Calculated properties

crystal  space group  case  functional  remark  result  experiment
Zr₅NiZn₄ intermetallic  P4/mmm  (1 1 0) facet, 9.2 Å thin film  r²SCAN  -  WF 4.04 eV  -
Ga3PAs2  Cc  (010) surface, 5.9 Å film  PBEsol+D3(BJ)  -  ionization potential 5.15 eV  -
Ag2 H1 P1 S4  P1  substitutional As on the P site, 1 of 4 replaced  r2SCAN+D3(BJ)-ATM  -  substitution energy E_sub 1.00 eV  -
Co₅Pt₆Ni intermetallic  Immm  (0 0 1) facet, 5.6 Å thin film  r²SCAN  -  magnetic moment per atom 1.20 μB/atom  -
MnCo2Ge  Fm-3m  -  GGA-PBEsol  -  average DOS within approximately ±0.4 eV of the Fermi level 0.404 states/eV per atom; spin polarisation in the vicinity of the Fermi level 60.35 %; max. atomic spin moment m_s 2.996 μB  ordered moment 3.6 μB (L21, for Mn)
IrSn₂ intermetallic  Fm3̄m  substitutional Zn on the Sn site, 1 of 16 replaced  rev-vdW-DF2  -  average DOS within approximately ±0.4 eV of the Fermi level 0.466 states/eV per atom  -
Sc4AsS3  I4/mmm  -  r²SCAN  -  a 5.284 Å; c-axis lattice parameter 10.56 Å  -
Fe₂Pd₃Pt₃ intermetallic  Fmmm  -  GAM  not the ground state  magnetic moment per atom 1.14 μB/atom  -
Mo1 S2 Se2 W1  -  substitutional Cl on the S site (next to 2 Mo and 1 W) in a sheet, 1 of 12 replaced  N12  doubtful: it includes the strain energy of another functional's geometry  substitution energy E_sub 1.40 eV  -
AuAg₅In₂ intermetallic  Pbam  neutral vacancy on the In sublattice, 32-site supercell  r2SCAN+D3(BJ)-ATM  -  average DOS within approximately ±0.4 eV of the Fermi level 0.276 states/eV per atom  -
YPd₂Al intermetallic  P6₃/mmc  neutral Y-on-Al antisite defect, 32-atom cell, μ_i = μ_i(pure element)  HSE  doubtful: it includes the strain energy of another functional's geometry  formation energy E_f 0.93 eV  -
Sr4Ca6Pd3Ir  P1  -  r²SCAN  -  average distance between Pd and its 9 nearest neighbours 3.285 Å  -
cesium indium sulfide Cs₄In₂S₅  P1̄  -  LC-ωPBE+SOC  -  computed widest band gap in the vicinity of the Fermi level 8.345 eV; computed occupied-unoccupied gap 8.345 eV  -
yttrium zirconium nitride YZr₃N₄  Pm3̄m  substitutional Hf on the Zr site, 1 of 12 replaced  HSE  -  substitution energy E_sub 0.13 eV  -
gallium sulfide GaS₂  P1̄  substitutional Cd on the Ga site, 1 of 12 replaced  optPBE-vdW  -  total magnetic moment per cell 0.999 μB; max. atomic spin moment m_s 0.192 μB  -
As2 Ga1 In3 N2  Cm  neutral vacancy on the In sublattice (next to 1 N), 48-atom cell, μ_i = μ_i(pure element)  GGA-PBEsol  -  formation energy E_f 2.06 eV  -